Formula & Symmetry & Case & Method & Calculated bandgap energy [eV] \\
\hline
monoclinic Pd$_2$Ag$_5$ & C2/c & (001) face, 7.3 Å thick film & HSE06 & 0.00 \\